Computed values

Q: What does scalar-relativistic PBE0 give for the isolated neutral Al–Bi diatomic system (lowest electronic state found, relative to the separate atoms) (remark: not checked against measurements)?
A: The interaction energy (0.6 Å apart) is 915.7 eV, the interaction energy (0.7 Å apart) is 555.9 eV, the interaction energy (0.8 Å apart) is 345.3 eV and the interaction energy (0.9 Å apart) is 215.4 eV.

Q: What does rev-vdW-DF2//r2SCAN+rVV10 give for the reaction Ta(NMe2)5 → Ta(NMe2)4* + NMe2* (Ta(NMe2)5 = pentakis(dimethylamido)tantalum) at a full inhibitor layer of bis(dimethylamino)dimethylsilane (bound by SiMe2(NMe2)2 → SiC4H12N* + C2H6N*; 1.3 per nm²), less one molecule per cell, on clean W(110) (1.48 nm² cell) (remark: not checked against measurements)?
A: The transition-state energy (relative to the separated reactants) is 0.05 eV, the shift of the transition-state energy by the inhibitor (inhibited less uninhibited surface, each at its best site) is 2.09 eV and the reaction energy (from the separated reactants to the adsorbed products) is -1.60 eV.

Q: What does rev-vdW-DF2 give for CH4 adsorbed on Si-terminated NiSi2(111)?
A: The zero-point energy change on adsorption is 0.02 eV, the net Bader charge on the adsorbate is -0.02 e, the work function change on adsorption (one adsorbate per 1.15 nm²) is -0.03 eV and the highest harmonic wavenumber of the adsorbate is 3056 cm-1.

Q: What does rev-vdW-DF2//r2SCAN+rVV10 give for the reaction acetone → acetone* (bound by its C and its O) on amorphous Al2O3 surface with an OH density of 7.2 nm⁻² (1.11 nm² cell) (remark: r2SCAN+rVV10 missed its lab check on barriers; a lower path may exist; includes a surface proton's move; one patch of a glass that a learned potential made; the slab has a lower form)?
A: The activation barrier (from the adsorbed state) is 1.11 eV.

Task: estimate the PBE0-D3(BJ)//ωB97X-D3(BJ) result for the gas-phase dissociative electron attachment e⁻ + PH2F → PHF + H⁻ (remark: not checked against measurements).
Answer: thermochemical threshold energy at 0 K 2.59 eV

Q: What does HSE06 on r2SCAN+rVV10 geometries give for oxygen-deficient ferroelectric o-phase HfO2 (Pca2_1), uncompensated, O-site vacancy fraction 1.56% ((001) film at +2% biaxial strain, Hf32O63 cell, uniform polarization reversal with oxygen crossing the cation planes, through Pbcm) (remark: not checked against measurements)?
A: The switching barrier is 196.8 meV per formula unit.

Q: What does r2SCAN+rVV10 give for a free-standing HfO2 slab (parent phase: polar orthorhombic Pca21, orientation: (111), cation layers: 2) (polar axis c, 1×2 cell, with 1 × (O²⁻ added on the positive face and O²⁻ taken off on the negative face) per 90 Å² cell, faces named by its polarization as cut) (remark: not checked against measurements; the film left that phase as it relaxed, and what it became depends on the search)?
A: The mean cation Bader charge in cation layer 1 (counted from the polarization's positive face) is 2.60 e and the mean cation Bader charge in cation layer 2 (counted from the polarization's positive face) is 2.62 e.

Task: estimate the ωB97X-D3(BJ) result for gaseous AlCl2(NCO) (name: dichloro(isocyanato)aluminium).
Answer: Hirshfeld charge on the Al atom 0.64 e, Hirshfeld charge on each Cl atom -0.18 e and Hirshfeld charge on the isocyanato ligand -0.27 e

Q: What does RPBE//rev-vdW-DF2 give for the reaction Pt(acac)* + H* → Pt* + Hacac* on Si-terminated PtSi(011) (axes b < a < c) (Hacac: acetylacetone (enol), acac: acetylacetonate) (remark: this method puts whole depositions too far uphill)?
A: The reaction energy (each species adsorbed separately) is 0.96 eV.

Q: What does transition-state theory on r2SCAN+rVV10 give for the reaction La-O + H2O → La-OH + H-O of one molecule with one La-O bond in LaAlO3 in non-crystalline form (at one 2.5 Å bond picked as typical, with the attacked La bonded to 8 O, and the leaving O to 1 Al and 3 La at angles of 92°, 98° and 104° to the bond) (remark: not checked against measurements; a learned potential made the glass; other bonds change too; includes the molecule's move from another atom, where it may react more easily; rough, as the saddle's unstable mode wasn't resolved; the attacked bond doesn't fully break; a higher saddle may lie on the way; no tunnelling or back reaction)?
A: The log10 of the prefactor in s⁻¹ (including the zero-point term, 25 °C) is 13.4, the log10 of the prefactor in s⁻¹ (including the zero-point term, 400 °C) is 13.0 and the log10 of the prefactor in s⁻¹ (including the zero-point term, 900 °C) is 12.9.

Q: What does r²SCAN give for a Zn atom (bonded to 4 O at 1.92 to 2.07 Å) in amorphous InGaZnO4 of low density (5.24 g/cm³) (defect-free, quenched sample 5) (remark: such values missed their lab check; a learned potential made the glass)?
A: The quadrupole coupling C_Q of ⁶⁷Zn is -15.6 MHz and the field-gradient asymmetry η is 0.53.

Q: What does r2SCAN+rVV10 give for Ti/Cu(110) (single adatom)?
A: The distance to the nearest Cu atom (at the easiest hop's saddle) is 2.40 Å, the height above the clean surface's outermost atom (at the easiest hop's saddle) is 1.22 Å, the Bader charge (at the easiest hop's saddle) is 1.05 e and the magnitude of its Hirshfeld spin moment (at the easiest hop's saddle) is 1.67 μB.

Task: estimate the HSE06 ΔSCF result for an N atom (bonded to 4 Ga at 1.94 to 1.96 Å; 6.1 Å into the GaN from the interface at the N face (000-1) of GaN) in a stack of pseudomorphic Al0.5Ga0.5N layer on a GaN(0001) substrate (remark: atoms' shifts narrowly missed their lab check; one small model of the interface; the alloy is an ordered stand-in).
Answer: core-level N 1s binding-energy shift (relative to the mean line inside the GaN) 0.00 eV

Q: What does transition-state theory on ωB97M(2)//PBE0-D3(BJ) give for the gas-phase reaction InMe2(NMe2) → InHMe2 + MeN=CH2 (remark: not checked against measurements)?
A: The log10 of the high-pressure rate constant in s⁻¹ (200 °C) is -2.8, the log10 of the high-pressure rate constant in s⁻¹ (300 °C) is 0.0 and the log10 of the high-pressure rate constant in s⁻¹ (400 °C) is 2.1.

Task: estimate the optB88-vdW//rev-vdW-DF2 result for CoF2* → CoF* + F* on Co(0001) (remark: the same calculation in rev-vdW-DF2 missed its lab check).
Answer: activation barrier from the adsorbed reactant 0.45 eV

Task: estimate the optB88-vdW//rev-vdW-DF2 result for H2* → 2 H* on H-precovered Ru(0001) (7.9 H/nm²) (1.02 nm² cell) (remark: not checked against measurements).
Answer: reaction energy (each species adsorbed separately) -0.60 eV

Q: What does a collision-limit estimate on CCSD(T)//PBE0-D3(BJ) give for the gas-phase reaction [ZrMe4]2 → 2 ZrMe4 (remark: not checked against measurements)?
A: The log10 of an upper bound on the high-pressure rate constant in s⁻¹ (200 °C) is 12.7.

Q: What does r2SCAN+rVV10 give for the ligand transfer F* + TiCl4 → Cl* + TiFCl3, which hands Cl to a top Ga atom (originally bonded to 3 F and 2 O) on F-terminated β-Ga2O3(010) (11.6 F/nm²) (1.37 nm² cell) (remark: the saddle may be that of another motion; the surface is metastable, as it has a lower form)?
A: The Bader charge of the reacting F atom at the transition state is -0.74 e, the Bader charge of the reacting Ti atom at the transition state is 2.10 e and the Bader charge of the reacting Cl atom at the transition state is -0.55 e.

Q: What does GGA-PBEsol give for chlorine on Si sites in the tetragonal MoSi2(110) / N-terminated TiN(111) coincidence interface (one solute atom per 0.71 nm², matched at 4:9 surface cells, rotated by 0.1°, TiN strained by 0.9% and 0.6%) (remark: not checked against measurements; an idealized interface, with no sites tried inside the TiN)?
A: The segregation energy from a substitutional site in bulk MoSi2 (negative if bound) (most stable site) is -2.63 eV.

Task: estimate the r2SCAN+rVV10//rev-vdW-DF2 result for SiHI3 adsorbate on Mo3Si(110), Si-terminated (remark: the same calculation in rev-vdW-DF2 missed its lab check).
Answer: adsorption energy (negative if bound) -2.22 eV and formation energy (against HI(g), SiH4(g) and H2(g)) -4.32 eV

Task: estimate the optB88-vdW//r2SCAN+rVV10 result for the reaction RuCpEt(CO)2 → Ru(C5H5)Et(CO)* + CO (RuCpEt(CO)2 = dicarbonyl(cyclopentadienyl)(ethyl)ruthenium) on AlN(0001) with every outermost Al atom capped, 75% by NH2 and 25% by NH3 (1.00 nm² cell) (remark: not checked against measurements; the polar slab has an unscreened field).
Answer: reaction energy (from the separated reactants to the adsorbed products) 0.86 eV, reaction energy (from the separated reactants to the separated products) 1.11 eV and desorption energy of the gaseous product 0.25 eV

Task: estimate the r2SCAN+rVV10 result for one CH4 molecule in amorphous SiOCN containing 11 atomic percent hydrogen (modeled as Si40O40N18C10H14) (at one cell's lowest site, centred 2.94 Å from the nearest atom of the undisturbed glass, closest contact H to H 2.45 Å) (remark: not checked against measurements; the glass is a bond-switching model).
Answer: solution energy (from the free gas, negative if bound) -0.35 eV and zero-point correction to the solution energy 0.03 eV

Q: What does r2SCAN+rVV10 give for BuSH adsorbed on bare Mo(110) (coverage 0.89 per nm², intact) (remark: at best metastable, as a reacted form is lower in r2SCAN+rVV10)?
A: The deformation energy of the surface is 0.10 eV, the deformation energy of the adsorbate is 0.06 eV, the interaction energy of the deformed adsorbate and surface is -2.21 eV and the nonlocal dispersion term of the adsorption energy is -0.51 eV.

Task: estimate the r2SCAN+rVV10 result for O adsorbed on Ge(100)-(2×1):Cl, one Cl per dimer atom (coverage 0.78 per nm²) (remark: a bond of the surface opens).
Answer: net Bader charge on the adsorbate -1.24 e, vacuum level shift on adsorption 0.06 eV and magnitude of the adsorbate's Hirshfeld spin moment 0.00 μB